Calculated properties

non-crystalline In-Zn oxide of metal composition In:Zn = 1:3, Zn atom (bonded to 4 O; to 5 O without the defect; 2.92 Å from the defect) at interstitial H (charge -1; as H on metal; nearest metals Zn at 1.6 Å, Zn at 1.7 Å, Zn at 2.6 Å, Zn at 2.6 Å and Zn at 2.8 Å) by HSE06 on r²SCAN geometries (remark: such values missed their lab check; a learned potential made the glass; usually not the lowest form at this charge; includes a lasting rearrangement of the glass; the sign means little, as η is near 1) → nuclear quadrupole coupling constant C_Q of ⁶⁷Zn -25.1 MHz
a-InGaZnO₄ obtained at a quenching rate of 3 K ps⁻¹, Zn atom (bonded to 4 O at 1.92 to 2.06 Å), quenched sample no. 2, free of defects by DFT (r2SCAN) (remark: such values missed their lab check; a learned potential made the glass) → nuclear quadrupole coupling constant C_Q of ⁶⁷Zn -20.0 MHz, EFG asymmetry parameter η 0.73
a-In–Ga–Zn–O with cation ratio In:Ga:Zn = 3:1:1, Zn atom (bonded to 4 O; to 5 O without the defect; 2.11 Å from the defect) at an O vacancy (charge 0; the missing O was bonded to 2 In and 2 Zn; nearest metals In at 1.7 Å, Zn at 2.1 Å, In at 2.2 Å, Zn at 2.6 Å and Ga at 3.2 Å) by DFT (r2SCAN) (remark: such values missed their lab check; a learned potential made the glass) → nuclear quadrupole coupling constant C_Q of ⁶⁷Zn 35.6 MHz, EFG asymmetry parameter η 0.46
a-In–Ga–Zn–O with cation ratio In:Ga:Zn = 2:1:1, Zn atom (bonded to 5 O at 1.98 to 2.22 Å), quenched sample no. 1, free of defects by r²SCAN with semicore states (remark: such values missed their lab check; a learned potential made the glass) → nuclear quadrupole coupling constant C_Q of ⁶⁷Zn 19.1 MHz
a-In–Ga–Zn–O with cation ratio In:Ga:Zn = 2:1:2, Zn atom (bonded to 4 O at 1.95 to 2.07 Å), quenched sample no. 3, free of defects by r²SCAN with semicore states (remark: such values missed their lab check; a learned potential made the glass) → nuclear quadrupole coupling constant C_Q of ⁶⁷Zn 27.7 MHz
amorphous In-Ga-Zn oxide (In:Ga:Zn = 5:1:3), Zn atom (bonded to 5 O; to 4 O without the defect; 2.86 Å from the defect) at interstitial H (charge -1; as a hydroxyl; nearest metals Zn at 2.7 Å, In at 2.8 Å, In at 2.8 Å, In at 2.8 Å and Zn at 2.9 Å) by LAK on r²SCAN geometries (remark: such values missed their lab check; a learned potential made the glass; it may ionize in a larger cell; metals trap two of the electrons, and in HSE06 such forms are almost never as stable as charge +1; includes a lasting rearrangement of the glass) → nuclear quadrupole coupling constant C_Q of ⁶⁷Zn -12.0 MHz
a-In–Ga–Zn–O with cation ratio In:Ga:Zn = 1:3:6, Zn atom (bonded to 3 O; to 4 O without the defect; 2.12 Å from the defect) at an O vacancy (charge 0; the missing O was bonded to 2 Ga and 2 Zn; nearest metals Ga at 1.4 Å, Ga at 1.6 Å, Zn at 2.1 Å, Zn at 2.5 Å and Zn at 3.3 Å) by DFT (r2SCAN) (remark: such values missed their lab check; a learned potential made the glass) → nuclear quadrupole coupling constant C_Q of ⁶⁷Zn 35.8 MHz, EFG asymmetry parameter η 0.54
amorphous In-Ga-Zn oxide (In:Ga:Zn = 5:1:6), Zn atom (bonded to 5 O; 3.85 Å from the defect) at interstitial H (charge -1; as H on metal; nearest metals Zn at 1.6 Å, Zn at 1.7 Å, In at 2.7 Å, In at 3.4 Å and Ga at 3.6 Å) by DFT (r2SCAN) (remark: such values missed their lab check; a learned potential made the glass; usually not the lowest form at this charge; includes a lasting rearrangement of the glass) → nuclear quadrupole coupling constant C_Q of ⁶⁷Zn 32.1 MHz, EFG asymmetry parameter η 0.54
a-In–Ga–Zn–O with cation ratio In:Ga:Zn = 1:1:4, Zn atom (bonded to 4 O; 3.89 Å from the defect) at an O vacancy (charge +2; the missing O was bonded to 1 In, 1 Ga and 2 Zn; nearest metals Zn at 1.7 Å, Zn at 2.1 Å, Ga at 2.3 Å, In at 2.7 Å and Zn at 3.1 Å) by DFT (r2SCAN) (remark: such values missed their lab check; a learned potential made the glass) → nuclear quadrupole coupling constant C_Q of ⁶⁷Zn 23.7 MHz, EFG asymmetry parameter η 0.33
non-crystalline In-Zn oxide of metal composition In:Zn = 1:1, Zn atom (bonded to 4 O at 1.92 to 1.98 Å), quenched sample no. 2, free of defects by HSE06 on r²SCAN geometries (remark: such values missed their lab check; a learned potential made the glass) → nuclear quadrupole coupling constant C_Q of ⁶⁷Zn 18.8 MHz
amorphous In-Zn oxide (In:Zn = 1:5), Zn atom (bonded to 5 O; 2.67 Å from the defect) at interstitial H (charge +1; as a hydroxyl; nearest metals Zn at 2.4 Å, Zn at 2.5 Å, Zn at 2.6 Å, Zn at 2.6 Å and Zn at 2.7 Å) by HSE06 on r²SCAN geometries (remark: such values missed their lab check; a learned potential made the glass; includes a lasting rearrangement of the glass) → nuclear quadrupole coupling constant C_Q of ⁶⁷Zn 13.5 MHz
amorphous In-Ga-Zn oxide (In:Ga:Zn = 1:3:2), Zn atom (bonded to 5 O at 2.05 to 2.14 Å), defect-free, quenched sample 3 by DFT (r2SCAN) (remark: such values missed their lab check; a learned potential made the glass) → nuclear quadrupole coupling constant C_Q of ⁶⁷Zn 18.0 MHz, EFG asymmetry parameter η 0.80